Calculations on Ge-substituted ZrO2 with the tetragonal P42/nmc structure and an Ge cation fraction of 3.12% (stress-free, one quasi-random Zr31GeO64 cell) with r²SCAN (remark: the same calculation in r2SCAN+rVV10 missed its lab check) yield an orientationally averaged static dielectric constant, clamped cell of 48.1, a lowest principal clamped static permittivity ε^S of 18.7, an intermediate principal clamped static permittivity ε^S of 62.3 and a largest principal low-frequency dielectric constant, clamped (fixed strain) of 63.2.
Calculations on the Mn impurity on the (111) surface of copper in Fm-3m (unreconstructed, with the B step (close-packed, with a triangular microfacet), on the vicinal (332) surface with terraces 11.7 Å wide, one Mn per 7.6 Å of step, with Mn as an adatom on the terrace, in an fcc hollow) with PBEsol yield a Δz above the unrelaxed top layer of the terrace of 1.85 Å and a shortest Mn-Cu interatomic distance of 2.42 Å.
Calculations on C substitutional for Si at the C11b WSi2 (211) twin boundary (substituting for Si 3.5 Å from the boundary plane, one solute atom per 0.85 nm²) with r²SCAN (remark: not checked against measurements) yield an impurity segregation energy with respect to a substitutional lattice site in bulk WSi2 (negative if bound) of -0.27 eV.
With r²SCAN, we obtain for Bi_N at the (10-10) IDB* inversion domain boundary in gallium nitride in P63mc (charge 0) a QTAIM charge of Bi in the site adjacent to the fault plane of -0.79 e, a nearest-neighbor distance of Bi on the site nearest the fault plane of 2.395 Å, a Q_Bader(Bi), far from the fault of -0.74 e, a distance between Bi and its closest neighboring atom, far from the fault of 2.407 Å and a relaxation volume Ω_rel in the bulk-like region distant from the fault of 26.7 Å³.